Simulation summary

crystal, symmetry, system, theory, remark, result
amorphous InGaZnO_x (In/Ga/Zn molar ratio 1/1/2), -, "O atom (of a hydroxyl; neighbours Ga at 1.85 Å (which has 4 O), Zn at 2.20 Å (4 O), In at 2.22 Å (5 O); H at 1.015 Å; 1.01 Å from the defect) at interstitial H (charge +1; as a hydroxyl; nearest metals Ga at 2.5 Å, In at 2.7 Å, Zn at 2.7 Å, Zn at 2.7 Å and Zn at 2.9 Å), smeared by 1 eV, energy axis anchored to the peak position measured for ZnO", r2SCAN with half a core hole, not checked against measurements; a learned potential made the glass, peak cross-section of the O K-edge absorption (1st of 3 peaks) 0.68 Mb; peak cross-section of the O K-edge absorption (2nd of 3 peaks) 1.48 Mb; peak cross-section of the O K-edge absorption (3rd of 3 peaks) 1.23 Mb
amorphous In-Ga-Zn oxide (In:Ga:Zn = 1:1:4), -, "O atom (bonded to 2 Ga and 1 Zn; 2.82 Å from the defect) at an O vacancy holding one H (charge -1; as H on metal; the missing O was bonded to 1 In, 1 Ga and 2 Zn; nearest metals Ga at 1.9 Å, Zn at 2.1 Å, In at 2.4 Å, Zn at 2.6 Å and In at 3.3 Å)", r²SCAN, "such values missed their lab check; a learned potential made the glass; it may ionize in a larger cell; metals trap two of the electrons, and in HSE06 such forms are almost never as stable as charge +1", quadrupole coupling C_Q of ¹⁷O 4.07 MHz; field-gradient asymmetry η 0.86
gaseous ClO, -, name: chlorine monoxide, binary-encounter-Bethe (BEB) theory on G0W0 levels//ωB97X-D3(BJ), not checked against measurements, total electron-impact ionization cross section at 12 eV 0.0583 Å²; total electron-impact ionization cross section at 15 eV 0.381 Å²; total electron-impact ionization cross section at 20 eV 1.29 Å²; total electron-impact ionization cross section at 30 eV 2.77 Å²; total electron-impact ionization cross section at 50 eV 4.17 Å²; total electron-impact ionization cross section at 70 eV 4.59 Å²
"reconstructed amorphous Al2O3 with OH, plus 3.6 HF per nm²", -, "recoil ejection of AlF from the surface, AlF with its shared ligands kicked outward normal to the surface, its Al bonded to 5 surface O atoms and its F atoms making 1 bonds to surface Al, Al 3.63 Å under the uppermost atom, 1.11 nm², 0 K", RPBE on r2SCAN geometries, not checked against measurements; a learned potential made the glass, frozen-atom removal energy (to take neutral AlF far away with every atom frozen) 11.60 eV
a-Ga-Zn-O (cation ratio Ga:Zn = 2:1), -, "O atom (bonded to 2 Ga and 1 Zn; 2.90 Å from the defect) at an O vacancy with one H 2.8 Å away (charge -1; as H on metal; the missing O was bonded to 2 Ga and 1 Zn; the metals nearest to the vacant site are Ga at 1.5 Å, Ga at 1.5 Å, Zn at 2.6 Å, Ga at 3.5 Å and Zn at 3.5 Å)", r²SCAN, "not checked against measurements; a learned potential made the glass; metals trap two of the electrons; without the cell's charged background, about 0.2 eV higher per unit of positive charge; with the core hole its sign may differ", initial-state O 1s binding-energy shift (relative to its element's mean in the defect-free film) -0.38 eV; initial-state O 1s binding-energy shift (relative to the same atom without the defect) -0.40 eV
the aqueous cleavage of the Si-Si bond of SiH(SiH3)2-SiH3 (a cluster model of silicon) by F⁻, -, "1 further explicit water, etchant at 1 mol/L, associative path", B3LYP-D4/C-PCM, this method missed its lab check; with so few waters the barrier may be far off, Gibbs energy rise at 25 °C (between the two points that set ωB97M-V's barrier) 99.4 kJ/mol
otherwise adsorbate-free Al0.5Ga0.5N(10-10) surface, -, "reaction CH3* + H* → CH4(g) (recombinative desorption) at two bonded surface atoms (Ga-CH3 and N-H), lateral cell area of 1.27 nm²", r2SCAN+rVV10, not checked against measurements; one random arrangement of the alloy, "reaction energy (to the separated products) 1.63 eV; reaction energy (to the adsorbed products, before desorption) 1.35 eV; desorption energy of the gaseous product 0.28 eV"
wurtzite AlN with Ca on 16.7% of the cation sites and Zr on 16.7% of the cation sites, -, "(0001) film at +3% biaxial strain, one quasi-random Al32Ca8Zr8N48 cell, lowest unconstrained path found for polarization reversal in 48 formula units", HSE06 on r2SCAN+rVV10 geometries, -, theoretical band gap (at the transition state) 2.90 eV
BN, F-43m, "recoiling B atom, bonded to 4 N, 184-atom cell at 0 K, kicked along [-1 -0.72 0.65], 11° from pointing at a bonded neighbour, on a line that passes 0.3 Å from the N atom 1.5 Å ahead, one trajectory after a recoil of 35.7 eV", RPBE on r2SCAN geometries, not checked against measurements, potential energy over the perfect crystal's (at the trajectory's highest frame) 26.16 eV
zirconium silicide (ZrSi2), Cmcm, "Li dissolved, element-rich limits at μi = μi(pure element) or where a vacancy formation energy reaches zero, other compounds neglected", optB86b-vdW on r2SCAN geometries, the same calculation in r2SCAN missed its lab check, "equilibrium activation energy of diffusion by Si vacancies, from its most stable site (Zr-rich) 1.25 eV; equilibrium activation energy of diffusion by Si vacancies, from its most stable site (Si-rich) 2.30 eV"
clean Rh(111), -, "N atom (bonded to H and 2 C, and to Rh of the surface) of intact adsorbed HNEtMe, adsorbate coverage of 1.01 per nm²", r2SCAN ΔSCF on r2SCAN+rVV10 geometries, not checked against measurements, "core-level N 1s binding-energy shift (relative to N bonded to H and 2 C in gaseous HNEtMe, after adding the adsorbate-free surface's work function) 0.23 eV; initial-state part of the N 1s shift (relative to N bonded to H and 2 C in gaseous HNEtMe, after adding the adsorbate-free surface's work function) 3.28 eV; final-state (screening) part of the N 1s shift (relative to N bonded to H and 2 C in gaseous HNEtMe, after adding the adsorbate-free surface's work function) -3.05 eV"
polar orthorhombic (Pca21) HfO2 with Al on 3.12% of the cation sites and V on 3.12% of the cation sites, -, "stress-free, one quasi-random Hf30AlVO64 cell, uniform polarization reversal with oxygen crossing the cation planes, through Pbcm", r2SCAN+rVV10, not checked against measurements, "switching barrier 154.7 meV per formula unit; energy of the reversed state relative to the start, with the dopants left in place -2.9 meV per formula unit; spontaneous polarization (half the charge switched along c) 74.8 μC/cm²"
the gas-phase abstraction HfCl4 + GeH3 → HfCl3 + GeH3Cl, -, -, ωB97X-D3(BJ), -, Hirshfeld charge on the Hf in the first product 0.57 e; Ge-Cl distance (new bond in the second product) 2.15 Å; Ge-Cl Mayer bond order (new bond in the second product) 1.01; Hirshfeld charge on the Ge in the second product 0.33 e
"CH4/a-Si3N4 (4.3 F nm⁻², 4.3 NH nm⁻²)", -, "adsorbed as the whole molecule, 0.86 per square nanometre", ωB97M-V//r2SCAN+rVV10, "not checked against measurements; one small patch, and a learned potential made the glass; the surface is metastable, as it has a lower form", adsorption energy (negative if bound) -0.25 eV
Re_4 on clean β-Mo2N(001), -, without surface reaction, PBEsol, the same calculation in r2SCAN+rVV10 missed its lab check; rests on an intact structure that is metastable against reacting with the surface, energy of the heaped or upright form less the flat-lying form 0.83 eV
zinc-blende InP, -, "Fe replacing In, global-minimum configuration found for each charge state", DD-r2SCAN, -, isotropic principal value of the elastic dipole (positive if it expands the crystal) (charge 0) -5.5 eV